First-principles data

| Crystal | Symmetry | Method | Result |
|---|---|---|---|
| KBi2SbO6 | R3 | DFT (r2SCAN) | electron effective mass in the ab plane 1.0 m_0; c-axis electron effective mass 3.0 m_0 |
| GdYb3V4O16 | C222 | DFT (r2SCAN) | 5d-projected electron count per Gd site in the occupied bands 1.1; gadolinium 5d band centre (filled states only, valence band top at zero) -2.81 eV; 4f-projected electron count per Gd site in the occupied bands 7.1; gadolinium 4f band centre (filled states only, valence band top at zero) -1.98 eV; 5d-projected electron count per Yb site in the occupied bands 1.1; ytterbium 5d band centre (filled states only, valence band top at zero) -2.91 eV |
| NaIn5Br6 | C2/m | r2SCAN+rVV10 | electron effective mass m_n* (density of states) 0.58 m_0; 300 K effective density of conduction-band states N_C 1.1e+19 cm^-3; energy separation to the next conduction band 0.86 eV; hole effective mass 0.40 m_0; DOS effective mass m*_DOS (holes) 0.68 m_0; effective DOS N_v (T = 300 K) 1.4e+19 cm^-3 |
| C10H16Ga2 | P21/c | r2SCAN+rVV10 | cell volume per atom 9.0 Å³/atom |